Simulation summary

crystal	symmetry	system	theory	surface energy [J/m2]
(21-31)-oriented rhombohedral Re3Si surface	R-3c, No. 167	-	DFT (PBEsol)	2.52
(10-12)-oriented hexagonal TcRu3 surface	P6_3/mmc, No. 194	-	DFT (r2SCAN)	3.23
PrH3	Pnnm	(100) surface	DFT (r2SCAN)	0.86
(10-14)-oriented rhombohedral Nb15Al3Sn2 surface	R32, No. 155	-	DFT (r2SCAN)	2.02
(001)-oriented orthorhombic RbHg2Cd2As3 surface	Pmmm, No. 47	-	r2SCAN+rVV10	0.30
(001)-oriented tetragonal Li2Be4SiP2 surface	I4/mmm, No. 139	-	DFT (r2SCAN)	0.42
(10-11)-oriented hexagonal Ba5AuSb3 surface	P6_3/mcm, No. 193	-	DFT (r2SCAN)	0.54
(100)-oriented orthorhombic FeNi2Pt2 surface	Cmmm, No. 65	-	DFT (r2SCAN)	2.08
(20-21)-oriented hexagonal Ni3Ga2As surface	P-6m2, No. 187	spin-restricted	DFT (r2SCAN)	1.39
Mo4Fe4GeSi3	Pmn21	(010) surface	DFT (r2SCAN)	2.28
ZrTiVMnGe2	Pmc21	(011) surface	DFT (r2SCAN)	1.96
(012)-oriented orthorhombic WFe3P2 surface	Pmn2_1, No. 31	-	DFT (r2SCAN)	2.12